Calculated properties

* PbCu8Si3Se12 (space group P1), (021) slab: DFT-r2SCAN surface formation energy 0.30 J m-2
* BaBeHF3 (space group Pnma), (210) slab: DFT-r2SCAN surface formation energy 0.42 J m-2
* thallium tantalum oxide (TlTaO3) (space group Pm-3m), (211) slab: r2SCAN+rVV10 (remark: may be polar) surface formation energy 1.94 J m-2
* magnesium cadmium arsenide (Mg2CdAs2) (space group Pmma), (210) slab: DFT-r2SCAN (remark: may be polar) surface formation energy 0.72 J m-2
* LiTi9Ta4NS25 (space group P3), (0001) slab: DFT-r2SCAN surface formation energy 0.08 J m-2
* ZnAlAsS (space group R3m), (01-18) slab: DFT-r2SCAN surface formation energy 0.71 J m-2
* tantalum cobalt silicide (Ta3Co2Si) (space group Fd-3m), (110) slab: DFT-r2SCAN surface formation energy 2.82 J m-2
* Cu-Ga-Al compound CuGaAl (space group F-43m), (100) slab: DFT-r2SCAN surface formation energy 1.50 J m-2
* calcium tantalum oxide (CaTa2O4) (space group P-6m2), (0001) slab: DFT-r2SCAN (remark: may be polar) surface formation energy 1.92 J m-2
* Hf-Zn-Al compound HfZn2Al (space group P4/mmm), (110) slab: DFT-r2SCAN surface formation energy 1.91 J m-2
* BaCeGd11Cu3O24 (space group P1), (100) slab: DFT-r2SCAN (remark: may be polar) surface formation energy 0.98 J m-2
* scandium vanadium oxide (Sc2V2O7) (space group Fd-3m), (311) slab: DFT-r2SCAN surface formation energy 1.03 J m-2